DFT results

Crystal; Symmetry; Case; Theory; Remark; Result
ZnHg2Te3; C2; uniaxial [001] strain of +1%, laterally clamped; GGA-PBEsol; -; "⟨dNN⟩ 2.690 Å; shortest Hg nearest-neighbour distance 2.732 Å; longest Hg–X distance (X = first-shell neighbor) 2.740 Å"
NbY; Pm-3m; -; GGA-PBEsol; doubtful; electronic DOS g(EF) 1.944 states/eV per atom
SnTaZrS6; P3m1; at 4 GPa; GGA-PBE; -; DOS near EF (about ±0.2 eV) 0.261 states/eV per atom
hafnium disulphide; P42/nmc; -; PBE0@PBE; -; calculated min. direct gap 2.287 eV